| crystal | space group | case | functional | result |
|---|---|---|---|---|
| TiSiN2O | Cc | (010) surface, 11.6 Å film | HSE06 hybrid DFT | ionization potential 5.94 eV |
| cubic ZrHO | F-43m, No. 216 | - | WC | calculated band gap 0.00 eV |